Calculated properties

Crystal, Symmetry, System, Theory, Remark, Result
Zr2MnIn, Pmma, -, r²SCAN, -, partial DOS of Zr 4d states at EF per eV and Zr atom 0.44; partial DOS of Mn 3d states at EF per eV and Mn atom 0.25; partial DOS of In 5s states at EF per eV and In atom 0.012; partial DOS of In 5p states at EF per eV and In atom 0.16
AuH3SBr3, Pc, 197Au Mössbauer spectrum, r²SCAN+rVV10, -, quadrupole splitting (QS) at the Au site -1.75 mm/s; Au-site Vzz -16.5 ×10²¹ V/m²; asymmetry parameter of the electric field gradient at Au 0.02
Y3AlO6, Cmc21, "O_i defect, under the most favorable growth conditions for the defect", r²SCAN with HSE06 band edges, -, formation energy at the VBM for charge state +2 1.08 eV
SmPdIn, P-62m, -, r²SCAN, -, b* value 4; CIELAB chroma 6
Ag6W3O8(TeO3)4, C2/c, "W vacancy, site 8f at 0.16 0.31 0.34, in equilibrium with the phases into which the crystal would decompose", r²SCAN with HSE06 band edges, -, formation energy at the VBM for charge state -2 6.95 eV; formation energy at the VBM for charge state -6 14.19 eV
Pd5Ag5Au2, C2/m, -, r²SCAN, -, Au-site Vzz -4.39 ×10²¹ V/m²; asymmetry parameter of the electric field gradient at Au 0.54; magnitude of the Au quadrupole coupling constant 58.1 MHz; highest-frequency Au NQR line 30.4 MHz
Zn2BeO3, Imm2, V on Zn's site, r²SCAN with HSE06 band edges, further charges may be stable, zero-phonon line energy E_ZPL for capture of a hole by the defect with charge +1 1.83 eV
Rh5Ir4, I4/mmm, 193Ir Mössbauer spectrum, r²SCAN, -, quadrupole splitting (QS) at the Ir site -0.12 mm/s; Ir-site Vzz -0.73 ×10²¹ V/m²; asymmetry parameter of the electric field gradient at Ir 0.42